First-principles data

Formula, Symmetry, Theory, Remark, net magnetic moment μ [μB per atom]
tetragonal AuNaZn, "P4/nmm, #129", PBE, -, 0.00
monoclinic CF2Li4N2, "C2/m, #12", HSE06, -, 0.00
orthorhombic CoFeMn2Ni, "Cmmm, #65", r2SCAN, -, 0.00
cubic Na2Ra, "Fd-3m, #227", r2SCAN, the magnetic order is undecided, 0.00
trigonal GaO8S2Tl, "P321, #150", r2SCAN, -, 0.00
Fe2OsIr, Fm-3m, r2SCAN, -, 0.00
IrPtP, F-43m, r2SCAN, -, 0.00
tetragonal GeHgS4Tl2, "I-42m, #121", r2SCAN, -, 0.00
LuAlC, P-3m1, r2SCAN, -, 0.00
monoclinic F4Li2Sn, "C2/m, #12", r2SCAN, -, 0.00
hexagonal Ag3SbSn2, "P63/mmc, #194", r2SCAN, -, 0.00
ScZr3Ni2, Cmmm, r2SCAN, the magnetic order is undecided, 0.05
cubic H6NaRuTh, "F-43m, #216", PBEsol, -, 0.00
cubic AlCu2Li, "Fm-3m, #225", r2SCAN, -, 0.00
Mg2Ga, Pnma, r2SCAN, -, 0.00
orthorhombic O3Sb2, "Pnma, #62", HSE06+D3, -, 0.00